Calculated properties

Compound, Symmetry, System, Theory, Energy measured from that of the Pm ordering with an unlike-pair fraction of 50% [meV/atom]
In3GaAl2N6, Pm, Pm order with 38% unlike pairs, PBEsol, 0.458